First-principles data

Task: estimate the r²SCAN result for Cl-for-Si substitution at the (112)[1-10] symmetric tilt grain boundary in WSi2 with the C11b structure (most stable site, one solute atom per 0.82 nm²).
Answer: shortest Cl–W interatomic distance involving the solute 2.53 angstrom, shortest Cl–Si interatomic distance involving the solute 2.56 angstrom, Bader charge of solute Cl -0.76 e and Voronoi polyhedral volume of the Cl solute atom 17.8 Å^3